- 2H-SiC [P63mc], started as wurtzite: MS2 (remark: doubtful: it includes the strain energy of another functional's geometry) total-energy difference E − E_R3m 4.06 meV per atom